DFT results

[rev-vdW-DF2] α-cristobalite SiO2(101) with 4.9 NH2 per nm², band of the N-C stretch of CH3 bonded to N (mixed with the N-C stretch of CH2 bonded to C and N; C-C stretch of CH3 bonded to C; the higher in wavenumber of 2 such; one mode per cell) at the reacting site after the step N-H* + Hf(NEtMe)4 → N-Hf(NEtMe)3* + HNEtMe, 1.6 nm² cell (remark: not checked against measurements; one of several forms of this termination; the product may have lower forms): IR band intensity per simulation cell (electric field along the surface normal) = 4.9 km/mol
[GGA-PBEsol] hydroxylated m-HfO2(-111) (2.3 terminal OH and 2.3 μ-OH per nm²), band of the Hf-O stretch of O bonded to two Hf and Ru (mixed with the antisymmetric Hf-O stretch of O bonded to three Hf and Ru; Ru-O stretch of O bonded to two Hf and Ru; the higher in wavenumber of 2 such; one mode per cell) at the reacting site after the step O-H* + RuCp2 → O-Ru(C5H5)* + CpH, 1.3 nm² surface cell (remark: not checked against measurements; the product may have lower forms; less sure, as it couples to atoms that were held): IR band intensity per simulation cell (electric field along the surface normal) = 3.6 km/mol
[r2SCAN+rVV10] otherwise H-covered Si(001)-2×1, band of the umbrella of GeH3 bonded to Ge (mixed with the umbrella of GeH3 bonded to Si; one mode per cell) at the reacting site after the step Ge2H6(g) → GeH3* + GeH3* (at the two atoms of one dimer (bare Si and bare Ge)), 2.4 nm² cell (remark: not checked against measurements; the product may have lower forms): IR band intensity per simulation cell (electric field along the surface normal) = 7.2 km/mol
[r2SCAN+rVV10] β-Si3N4(0001) surface terminated with 6.0 NH2 and 6.0 NH per nm², band of the Si-N stretch of NH2 bonded to Si (mixed with the motion of the slab's own bonds; 5 modes per cell) at the reacting site before the step N-H* + Hf(NEtMe)4 → N-Hf(NEtMe)3* + HNEtMe, 1.5 nm² surface cell (remark: not checked against measurements): IR band intensity per simulation cell (electric field along the surface normal) = 110 km/mol
[GGA-PBEsol] pristine Ru(0001) slab, band of the wag of CH2 bonded to O and Ru (one mode per cell) at the reacting site after the step OMe* → H2C=O* + H* (earlier: OMe is adsorbed alone), 1.0 nm² surface cell (remark: not checked against measurements; the product may have lower forms): IR band intensity per simulation cell (electric field along the surface normal) = 0.0 km/mol
[r2SCAN+rVV10] pristine Mo(110) slab, band of the bend of CH bonded to two C and Co (mixed with the C-C stretch of CH bonded to two C and Co; the 4th highest in wavenumber of 6 such; 2 modes per cell) at the reacting site after the step CoCp(CO)2 → Co(C5H5)(CO)* + CO*, 1.1 nm² surface cell (remark: not checked against measurements; the product may have lower forms): IR band intensity per simulation cell (electric field along the surface normal) = 0.8 km/mol
[GGA-PBEsol] amorphous InGaZnO4 with 6.9 OH per nm², band of the bend of OH bonded to Ga and In (mixed with the bend of OH bonded to two Zn; the lower in wavenumber of 2 such; one mode per cell) at the reacting site before the step O-H* + HfCl4 → O-HfCl3* + HCl, 1.2 nm² cell (remark: not checked against measurements; one small patch, and a learned potential made the glass): IR band intensity per simulation cell (electric field along the surface normal) = 0.8 km/mol
[r2SCAN+rVV10] otherwise H-covered Ge(110), band of the scissor of BH2 bonded to two Ge (one mode per cell) at the reacting site after the step B2H6(g) → BH3* + BH3(g) (at two bonded surface atoms (bare Ge and bare Ge)), 1.4 nm² cell (remark: not checked against measurements; the product may have lower forms): IR band intensity per simulation cell (electric field along the surface normal) = 31 km/mol